{"compound": "surface reaction Al(CH3)2Cl(ads) → Al(CH3)2(ads) + Cl(ads) on Al/Rh-terminated RhAl(110) initially covered with CH2CHCH2 at 3.0 per nm²", "system": "A = 1.01 nm²", "method": "rev-vdW-DF2", "stretched Al-Cl bond length in the TS geometry (bond breaking) [Å]": 2.78, "TS imaginary mode frequency with a frozen slab (absolute value) [cm⁻¹]": 28, "net Bader charge of the adsorbate at the transition state [e]": -0.10, "ZPVE correction to the forward barrier height [eV]": -0.02}
{"compound": "a-Si3N4 surface model with 4.3 NH2 sites and 4.3 NH sites per nm²", "system": "etch step (*N)2(*NH)SiF + HF(g) → (*N)(*NH)SiF2 + *NH (HF breaking the Si-N back bond (to *N), with a neighbouring group of the surface as the proton's relay), central Si with r(Si–F) = 1.61 Å and r(Si–N) = 1.70, 1.78, 1.82 Å before reaction, scissile bond 1.82 Å, A_cell = 1.16 nm²", "method": "r2SCAN+rVV10", "remark": "not checked against measurements; its edge-sharing tetrahedra may be unusually reactive; one patch of a glass that a learned potential made; one site of one small amorphous model; the surface is metastable, as it has a lower form", "E(product) − E(separated reactants) [eV]": -2.20}
{"compound": "reaction cyclo[CH2CH2CH2CH2CH]* → cyclo[CH2CH2CH2CHCH]* + H* on Al-terminated Ni2Al3(10-11)", "method": "rev-vdW-DF2", "remark": "not checked against measurements", "reaction energy with each species adsorbed separately [eV]": -0.25}
{"compound": "HfO2/SiO2 dielectric stack on the (001) surface of Si0.5Ge0.5 constrained in plane to the Si lattice constant", "system": "O atom (bonded to 1 Si at 1.66 Å and 1 P at 1.66 Å with an angle of 151°; bonded to the added P; 0.1 Å into the Si0.5Ge0.5 from the Si0.5Ge0.5/SiO2 interface at the channel's upper face) at a Si dangling bond (backed by one Ge, one O and one Si) with P in place of the Si (charge 0; 0.5 Å into the Si0.5Ge0.5 from the Si0.5Ge0.5/SiO2 interface at the channel's upper face) in a stack", "method": "HSE06 ΔSCF", "remark": "atoms' shifts narrowly missed their lab check; one small model of the interface; the alloy is an ordered stand-in; includes this model's interface dipole", "ΔE_B(O 1s) relative to the average inside the defect-free amorphous SiO2 on the upper channel surface [eV]": -0.95}
{"compound": "anatase TiO2 supercell of 16 formula units with 1 P substituting for Ti and 1 N for O", "system": "lowest-energy configuration found, zero stress, space group P1", "method": "r2SCAN+rVV10", "remark": "not checked against measurements", "O-projected weight of the valence band edge": 0.60, "N-projected weight of the valence band edge": 0.33, "Ti-projected weight of the valence band edge": 0.08, "Ti-projected weight of the conduction band edge": 0.97}
{"compound": "product complex of the gas-phase ligand exchange Pt(MeCp)(CH3)3 + SiCl4 → Pt(MeCp)(CH3)2Cl + SiCl3CH3", "system": "spin multiplicity 1", "method": "ωB97M-V//ωB97X-D3(BJ)", "remark": "not checked against measurements", "H_rel (298 K, separated reactants as zero) [kJ/mol]": -30.7}
{"compound": "zb-ZnO:Li,Sc with Li on 8.33% and Sc on 8.33% of cation sites", "system": "zero external stress, random alloy modelled by one Zn40Li4Sc4O48 SQS", "method": "DFT (PBEsol)", "remark": "the same calculation in HSE06 missed its lab check", "computed bandgap energy (counting any defect levels) [eV]": 1.02}
{"compound": "Si dangling bond (backed by three C) with N in place of the Si near the interface of SiO2 on the polar faces of 4H-SiC (model 2)", "system": "interface 1 (SiO2 on the silicon face, (0001), of 4H-SiC), 0.8 Å into the 4H-SiC", "method": "TASK", "remark": "one site in one model; shallow levels aren't counted", "q(E_F = E_VBM), 4H-SiC [e]": 1, "most stable charge state when E_F lies at the CBM of 4H-SiC [e]": -1}
{"compound": "TiB2", "space_group": "P6/mmm, no. 191", "system": "(10-11) facet, AlB2-type, slab thickness 16.3 Å, relaxation in 1×1 periodicity, cleavage plane between layers 1.36 Å apart, B outermost on each face", "method": "r2SCAN meta-GGA", "WF [eV]": 4.53, "expt.": "TiB2 (P6/mmm): work function = 3.95 eV (Richardson constant 35 A/cm2/K2, thermionic emission)"}
{"compound": "the second transition state in the aqueous cleavage of the B-O bond of BF2-OSi(OH)3 (a cluster model of borosilicate glass) by water (helped by NH3)", "system": "3 further explicit waters, etchant at 1 mol/L, associative path; at this point: H transfer", "method": "B3LYP-D4/C-PCM", "internuclear distance of the scissile B–O bond to the leaving group [Å]": 1.483, "magnitude of the imaginary vibrational frequency [cm⁻¹]": 446}
{"compound": "non-crystalline TiO2", "system": "reaction Ti-O + HCl → Ti-Cl + H-O of one molecule with one Ti-O bond, one bond selected for low TS and product energies, r = 2.08 Å, CN(attacked Ti) = 5 O, CN(leaving O) = 2 Ti, angle at the leaving atom 143°", "method": "r2SCAN on r2SCAN+rVV10 geometries", "remark": "the same calculation in r2SCAN+rVV10 missed its lab check on reaction energies; a learned potential made the glass; other bonds change too; the search is unsure in glasses with a metal; the molecule falls apart with no barrier; the attacked bond doesn't fully break", "E(product) − E(empty glass) − E(free molecule) [eV]": -0.19}
{"compound": "conversion of adsorbed NiHCl and adsorbed hydrogen into adsorbed NiCl and adsorbed H2 on Ni(111)", "method": "rev-vdW-DF2", "stretched Ni-H bond length in the TS geometry (bond breaking) [Å]": 2.23, "TS distance of the nascent H–H bond [Å]": 1.08, "TS imaginary mode frequency with a frozen slab (absolute value) [cm⁻¹]": 657, "net Bader charge of the adsorbate at the transition state [e]": -0.30, "ZPVE correction to the forward barrier height [eV]": -0.10}
{"compound": "non-crystalline Al2SiO5", "system": "reaction Al-O + HBr → Al-Br + H-O of one molecule with one Al-O bond, at one 1.92 Å bond selected for low transition-state and product energies, attacked Al coordinated by 5 O, leaving O by 3 Al, Al–O–Al angles of 124° and 127° to the breaking bond", "method": "r2SCAN+rVV10", "remark": "not checked against measurements; a learned potential made the glass; the search is unsure in glasses with a metal", "ΔE(free molecule + empty glass → pre-reaction complex) [eV]": -0.62}
{"compound": "F-terminated α-Al2O3(0001) (10.2 F/nm²)", "system": "ligand transfer F* + Al(CH3)3 → CH3* + AlF(CH3)2, which hands CH3 to a top Al atom (originally bonded to 2 O and 2 F; already with 2 CH3 in place of as many F), cell area 1.37 nm²", "method": "r2SCAN+rVV10", "remark": "the starting surface has a lower form", "ΔZPE of activation from the adsorbed state [eV]": 0.02, "ZPVE correction to the saddle-point energy relative to isolated reactants [eV]": 0.03, "ZPVE correction to the adsorption energy before reaction [eV]": 0.01}
{"compound": "gaseous MoO(NMe2)2", "system": "name: bis(dimethylamido)oxomolybdenum", "method": "binary-encounter-Bethe (BEB) theory on G0W0 levels//ωB97X-D3(BJ)", "remark": "not checked against measurements", "total electron-impact ionization cross section at 50 eV [Å²]": 23.5, "total electron-impact ionization cross section at 70 eV [Å²]": 24.8, "total electron-impact ionization cross section at 100 eV [Å²]": 24.1, "total electron-impact ionization cross section at 200 eV [Å²]": 19.3, "total electron-impact ionization cross section at 500 eV [Å²]": 11.4, "total electron-impact ionization cross section at 1000 eV [Å²]": 6.90}
{"compound": "the reaction SiH4* → SiH3* + H* on Si-terminated tetragonal MoSi2(112) precovered with 8.1 Cl per nm²", "system": "1.24 nm² cell", "method": "rev-vdW-DF2", "remark": "this method missed its lab check on clean surfaces' barriers; the surface itself rearranges; the layer has a lower arrangement that the search missed; the layer rearranges into a higher form than its reference, and a lower one may exist; may include a further rebuilding of the surface; a lower path, on which other bonds change too, may exist", "E_TS − E_IS, with the adsorbed reactant as initial state [eV]": 1.23}
{"compound": "amorphous oxide of In and Ga in the atomic ratio 1:5", "system": "O atom (bonded to 1 In and 2 Ga; to 2 In and 1 Ga without the defect; 3.59 Å from the defect) at interstitial H (charge -1; as a hydroxyl; nearest metals Ga at 2.5 Å, Ga at 2.6 Å, Ga at 2.8 Å, Ga at 3.0 Å and Ga at 3.2 Å)", "method": "r2SCAN meta-GGA", "remark": "not checked against measurements; a learned potential made the glass; metals trap two of the electrons, and in HSE06 such forms are almost never as stable as charge +1; includes a lasting rearrangement of the glass; without the cell's charged background, about 0.2 eV higher per unit of positive charge; with the core hole its sign may differ", "O 1s binding energy shift in the initial-state approximation, relative to the O mean in the pristine film [eV]": -0.09, "initial-state oxygen 1s core-electron binding energy minus that of the same atom without the defect [eV]": 0.21}
{"compound": "the aqueous conversion of [Ag(C2HO4)(H2O)2] (distorted T-shaped, singlet, ligand bound by 1 carboxyl O, protonated at carboxyl O) to [Ag(C2HO4)(H2O)] (linear, singlet, ligand bound by 1 carboxyl O, protonated at carboxyl O)", "system": "balanced by liquid water; ligand, in any protonation state: oxalate", "method": "PBE0-D3(BJ)/SMD//B3LYP-D4 with no outer waters", "remark": "not checked against measurements", "ΔG°(25 °C) [kJ/mol]": -2.1}
{"compound": "HfO2/SiO2 dielectric stack on the (001) surface of Si0.75Ge0.25 constrained in plane to the Si lattice constant", "system": "Si atom (bonded to 1 O at 1.69 Å, 1 S at 2.04 Å, 1 Si at 2.31 Å and 1 Ge at 2.32 Å; bonded to the added S; 0.7 Å into the Si0.75Ge0.25 from the Si0.75Ge0.25/SiO2 interface at the channel's upper face) at a Si dangling bond (backed by one Ge, one O and one Si) with added S (charge -1; 0.2 Å into the Si0.75Ge0.25 from the Si0.75Ge0.25/SiO2 interface at the channel's upper face) in a stack", "method": "HSE06 ΔSCF", "remark": "atoms' shifts narrowly missed their lab check; one small model of the interface; the alloy is an ordered stand-in; the frozen core made Si's shifts 12% too large in test molecules", "Si 2p XPS peak shift towards higher binding energy from the mean peak position inside defect-free Si0.75Ge0.25 [eV]": 0.28}
{"compound": "amorphous InGaZnO4 with 6.9 OH per nm²", "system": "band of the Ga-O stretch of OH bonded to Ga (one mode per cell) at the reacting site before the step O-SiH2(NEt2)* + H2O → O-SiH2(OH)* + HNEt2 (earlier: SiH2(NEt2)2 binds at O-H and loses NEt2 as HNEt2), 1.2 nm² cell", "method": "r2SCAN+rVV10", "remark": "not checked against measurements; one small patch, and a learned potential made the glass", "integrated IR absorption intensity per cell, polarised along the surface normal [km/mol]": 20}
{"compound": "SiF3-BH3⁻ Si-B bond cleaved by HF2⁻ in water (cluster model of boron-doped silicon)", "system": "with 3 extra explicit water molecules and 1 M etchant, via an associative route", "method": "PBE0-D3(BJ)/SMD//B3LYP-D4", "remark": "this method missed its lab check; continuum solvation is poor at so high a charge", "Gibbs free energy of the reactant complex relative to the separated reactants at 25 °C [kJ/mol]": 35.9, "activation free energy ΔG‡ from the isolated reactants to TS1 at 25 °C (H transfer with formation of the Si-F bond) [kJ/mol]": 76.0, "ΔG(INT1, adduct) at 25 °C relative to separated reactants [kJ/mol]": 70.9, "ΔG‡(TS2, H transfer) measured from the separated reactants at 25 °C [kJ/mol]": 108.9, "Gibbs free energy change from the separated reactants to the second intermediate, an adduct, at 25 °C [kJ/mol]": 20.8, "ΔG‡ for Si-B bond cleavage via TS3 measured from the separated reactants at 25 °C [kJ/mol]": 53.6}
{"compound": "Pd", "space_group": "Fm-3m, no. 225", "system": "substitutional Ir on the Pd site at the 1/2⟨110⟩ edge dislocation, Burgers vector b = 1/2⟨110⟩, ξ = ⟨112⟩, glide on (111), linear defect density of 1 per 9.5 Å", "method": "DFT (PBEsol)", "remark": "the same calculation in r2SCAN missed its lab check in other metals; only the best place tried, as it's hardly bound or is repelled", "E_b to the dislocation, positive if attractive [eV]": 0.02}
{"compound": "amorphous oxide of In and Ga in the atomic ratio 1:2", "system": "Ga atom (bonded to 4 O; 2.73 Å from the defect) at interstitial H (charge -1; as a hydroxyl; nearest metals Ga at 2.4 Å, Ga at 2.6 Å, In at 2.6 Å, Ga at 2.7 Å and In at 3.0 Å)", "method": "LAK on r2SCAN geometries", "remark": "such values missed their lab check; a learned potential made the glass; metals trap two of the electrons, and in HSE06 such forms are almost never as stable as charge +1", "⁷¹Ga C_Q [MHz]": 12.0}
{"compound": "monoclinic ZrO2", "space_group": "P21/c", "system": "Si on Zr's site next to a vacancy of O, charge -1, spin 1/2, on the O site with 3 Zr at a mean 2.09 Å, about C1 symmetry, nucleus: O with 3 Zr at 2.06 to 2.15 Å, 2.95 Å from the atom with the most spin", "method": "r2SCAN on HSE06 geometries", "¹⁷O quadrupole coupling constant [MHz]": -0.95, "net spin within the atom's Voronoi cell [electrons]": 0.019}
{"compound": "antipolar o-Hf0.5Zr0.5O2 (Pbca) with 6.25% of cation sites occupied by Ga and 6.25% by P", "system": "zero external stress, random alloy modelled by one Hf14Zr14Ga2P2O64 SQS", "method": "DFT-LDA", "remark": "not checked against measurements", "short lattice constant of the pseudocubic cell [Å]": 4.977, "intermediate pseudocubic lattice constant [Å]": 5.031, "maximum pseudocubic lattice parameter [Å]": 5.132}
{"compound": "vacuum-separated HfO2 (001) slab containing 6 cation layers and constructed from the monoclinic structure (space group P21/c)", "system": "(2×1) surface supercell, unpassivated, 2 Sc_Hf + 1 V_O per 53 Å², dopants in the top cation layer", "method": "one-shot HSE06 on r2SCAN+rVV10 orbitals and geometries", "remark": "not checked against measurements", "Sc solution energy with bixbyite Sc2O3 as source and monoclinic HfO2 as sink [eV per Sc]": -0.102}
{"compound": "formation of Mo(CH3NCH2)(N(CH3)2)3* and H* from Mo(N(CH3)2)4* on the (321) surface of Mo with Si preadsorbed at an areal density of 5.4 nm⁻²", "system": "A = 1.67 nm²", "method": "RPBE//rev-vdW-DF2", "remark": "the clean surface was searched harder than the layer; it binds differently on the clean surface", "ΔE_TS relative to the clean surface (gas-phase reference for both) [eV]": 1.36}
{"compound": "Ca atom inserted into amorphous LaAlO3", "system": "total charge +2, E_F halfway between the band edges, sample mean over cells with the metal at each cell's lowest-energy site", "method": "PBEsol on r2SCAN geometries", "remark": "not checked against measurements; a learned potential made the glass", "solution energy with bulk calcium as the reference state [eV]": -3.13, "insertion energy relative to an isolated Ca atom [eV]": -5.24}
{"compound": "polar orthorhombic (Pca21) Hf0.5Zr0.5O2 with Ga on 12.5% of the cation sites and compensating vacancies on 3.12% of the O sites", "system": "+2% biaxial strain relative to the polar phase's (111) plane, lowest-energy orientation for this phase, one Hf14Zr14Ga4O62 SQS cell", "method": "r2SCAN+rVV10", "remark": "the best-oriented polar phase is strongly distorted", "cell volume normalized per cation site [Å³]": 33.98, "σ_∥ (mean in-plane stress, tensile positive) [GPa]": 4.7}
{"compound": "cyclo[CCH2CH2CHCHCH2CH2CH] adsorbed on the Rh(211) surface bearing 15.0 O per nm²", "system": "A = 1.07 nm²", "method": "rev-vdW-DF2", "remark": "the surface itself rearranges; the search may have missed a lower arrangement of the layer", "net Bader charge of the adsorbate [e]": 0.27, "adsorption-induced work function change [eV]": -1.21, "upper end of the adsorbate's harmonic vibrational spectrum [cm⁻¹]": 3064}
{"compound": "gas-phase dissociative electron attachment e⁻ + SeCl(NEt2) → SeCl + NEt2⁻", "method": "PBE0-D3(BJ)//ωB97X-D3(BJ)", "remark": "not checked against measurements", "thermodynamic threshold energy at 0 K [eV]": 1.68}
{"compound": "α-quartz GeO2", "space_group": "P3121", "system": "Mg on Ge's site, charge +1, spin 3/2, about C2 symmetry, nucleus: O with 1 Ge at 1.75 Å and 1 Mg at 1.90 Å, 3.06 Å from the atom with the most spin, mean of 2 alike", "method": "DD-PBE0 on HSE06 geometries", "remark": "a lower, rearranged state exists; the ground state is unsure", "¹⁷O isotropic hyperfine coupling constant [MHz]": -12.8, "¹⁷O dipolar hyperfine coupling T (A∥ = a_iso + 2T) [MHz]": -25.7, "¹⁷O quadrupole coupling constant [MHz]": 7.89, "net spin within the atom's Voronoi cell [electrons]": 0.501}